An Al interstitial in h-boron nitride (space group P6$_{3}$/mmc) was studied in DD-RSH-CAM (remark: this charge state isn't settled), where its shortest Al–N bond length, q = -3 equals 1.84 Å.